Calculations on BaPbCaWO6 (space group No. 82) with vdW-DF2 (remark: doubtful: the cell and its end members may not have kept one structure) yield a formation energy referenced to the I4/m phases of Ba2CaWO6 and Pb2CaWO6 of 0.625 meV/atom.